DFT results

At the r²SCAN level, a (100) surface slab of intermetallic Fe$_{4}$Ni$_{5}$ (roughly 11 Å in thickness, a {110} face of the cubic parent, outermost iron substituted with ruthenium) shows a vacuum work function of 4.38 eV.
At the GGA-PBEsol level, the (11-20) surface of LaTlSeTe [R3m] (6.7 Å film) shows an ionization potential of 4.14 eV.
According to LDA, the (11-20) surface of CsGaBiH [P3m1] (6.8 Å film) has an ionization potential of 3.86 eV.
According to TASK, Hg$_{3}$Cd$_{3}$Mg$_{4}$S$_{2}$Se$_{8}$ [Pm] has an orientationally averaged effective hole mass (harmonic average) of 0.417 mₑ and a median of the optical transition energies of 6.700 eV.
At the r²SCAN level, a neutral Ba vacancy (6-fold site) in Ba2AuCu [Amm2] (24-atom cell) shows a mean outward displacement of first-shell atoms from the defect site of 0.119 Å and a max. displacement of host atoms of 0.250 Å.
At the vdW-DF-cx level, sulfur at the nitrogen position (site 4 of 4) in Ga$_{3}$AlN$_{4}$ (gallium aluminum nitride) [R3m] (substitution level 1/16) (remark: doubtful: it includes the strain energy of another functional's geometry) shows a substitution energy of 2.70 eV.
At the GGA-PBEsol level, Ni2AgTe3 [P-3m1] shows a density of states within about 0.4 eV of the Fermi energy of 0.397 states/eV per atom.
At the BEEF-vdW level, intermetallic Fe$_{2}$Rh$_{2}$Pt$_{5}$ [Fmmm] shows a density of states within about 0.2 eV of the Fermi energy of 0.993 states/eV per atom, a spin polarization near the Fermi level of -9.16 % and a maximum local spin moment of 3.137 μB.
According to HSE, a (100) film of ScIn4N5 (about 7 Å thick ({310} on the underlying cubic axes), with Ga for the outermost In) has an ionization potential of 5.45 eV.
At the optB86b-vdW level, a (11$\bar{2}$0) slab of In$_{3}$Al$_{2}$Sb$_{5}$ (indium aluminum antimonide) [R3m] (9.0 Å thick) shows a calculated band gap E$_{g}$ of 0.80 eV.
According to SOGGA, Ba$_{6}$Zn$_{6}$Ge$_{3}$SnSi$_{2}$ [P$\bar{6}$2m] has a density of states within about 0.4 eV of the Fermi energy of 0.422 states/eV per atom.
According to HSE03, a neutral Au-on-In antisite in Au4In [C2/m] (30-atom cell) has a density of states within about 0.4 eV of the Fermi energy of 0.268 states/eV per atom.
According to r²SCAN+rVV10, Hf substituting for Al in WAlO4 [C2/m] (1 in 6) (remark: doubtful: the cell's symmetry or starting geometry may have kept it from a lower structure) has a substitution energy of 0.41 eV.
At the HSE level, nitrogen at the oxygen position (5-fold site) in Na$_{2}$UO$_{4}$ (sodium monouranate) [Pbam] (N doping level: 6.25%) (remark: doubtful) shows a calculated largest E$_{g}$ near the Fermi energy of 1.916 eV.
At the GGA-PBEsol level, Sc$_{3}$SeS$_{2}$ [C2/m] shows a calculated band gap E$_{g}$ of 0.00 eV.
At the HSEsol+SOC level, Ta$_{3}$TiC$_{2}$Sn$_{2}$(11$\bar{2}$0) surface [P3m1] (6.4 Å thick) shows a density of states within about 0.2 eV of the Fermi energy of 0.370 states/eV per atom.
According to HISS, KIBr$_{2}$(10$\bar{1}$0) surface [R$\bar{3}$m] (9.1 Å thick) has a calculated E$_{g}$^dir of 3.311 eV.
According to HSEsol, CrB-type manganese monoboride(001) surface (4.4 Å thick) has a net magnetic moment μ of 1.42 μ_B/atom.
According to PET-OMat-S (machine-learned potential), a neutral Ti vacancy in ScTiSnN [P63mc] (32-atom cell, from the pure elements) has an E$_{form}$ of 2.58 eV.
At the vdW-DF2 level, magnesium at the zinc position (10-fold site) in intermetallic LaNi$_{4}$Zn$_{8}$ [C2/m] (substitution level 1/16) shows a density of states within about 0.4 eV of the Fermi energy of 0.558 states/eV per atom.
According to r²SCAN, hafnium at the scandium position (14-fold site) in intermetallic Sc$_{4}$RuInGa$_{2}$ [R$\bar{3}$m] (substitution level 1/16) has a density of states within about 0.4 eV of the Fermi energy of 0.429 states/eV per atom.
According to PBEsol+D3(BJ), a neutral silicon-on-germanium antisite defect in Si$_{6}$C$_{5}$Ge [C222] (48-atom cell, chemical potentials of the pure elements) (remark: doubtful: it includes the strain energy of another functional's geometry) has an E$_{form}$ of -0.21 eV.
According to HSE, a neutral native gallium interstitial in Pt$_{2}$GaSi (platinum gallium silicide) [P2$_{1}$/m] (calculated in a cell of 32 atoms) has a density of states within about 0.4 eV of the Fermi energy of 0.175 states/eV per atom.
According to GGA-PBEsol, a (001) slab of KBr$_{3}$ (potassium tribromide) [P$\bar{1}$] (21.0 Å thick) has an ionization potential of 6.14 eV.